Calculated properties

wurtzite CdTe (P63mc), (10-10) surface, 16.1 Å film / WC (remark: doubtful: it includes the strain energy of another functional's geometry) / surface energy 0.2 J/m2
tantalum mononitride (P-62m), (10-10) facet, 7.5-Å-thick slab / PET-OMAD-S (machine-learned potential) / surface energy 2.5 J/m2
NiLaSi (I41md), (110) facet, 4.4-Å-thick slab / DFT (PBE) / surface energy 1.1 J/m2
lanthanum yttriate (P-3m1), (11-20) facet, 3.8-Å-thick slab / DFT (PBE) (remark: doubtful: it includes the strain energy of another functional's geometry) / surface energy 1.0 J/m2
w-boron nitride, (11-20) facet, 6.4-Å-thick slab / DFT (PBEsol) / surface energy 2.6 J/m2
Al2CS (R3m), (11-20) facet, 6.8-Å-thick slab / DFT (PBEsol) / surface energy 1.2 J/m2
Ga3As2Sb (I-4m2), (100) facet, 8.2-Å-thick slab / PET-MAD-S 1.6 (machine-learned potential) / surface energy 0.6 J/m2
GaRu3 (P63/mmc), (0001) facet, 4.4-Å-thick slab / DFT-LDA (remark: doubtful: it includes the strain energy of another functional's geometry) / surface energy 2.1 J/m2
Li3PS4 (I-42m), (100) surface, 11.2 Å film / DFT (PBE) / surface energy 0.4 J/m2
W2Mo3 (C2/m), (100) surface, 19.4 Å film / DFT (PBE) / surface energy 3.0 J/m2
MnCoNi2 (Pmmm), (110) surface, 5.9 Å film / SevenNet-0 (machine-learned potential) (remark: not the ground state) / surface energy 1.4 J/m2
WZ indium(III) phosphide, (11-20) facet, 10.4-Å-thick slab / PET-OMAD-S+D3(BJ) (machine-learned potential) / surface energy 0.9 J/m2; vs experimental value: InP (F-43m): surface energy = 0.86 J/m² (single crystal, (110) face, indentation bend fracture)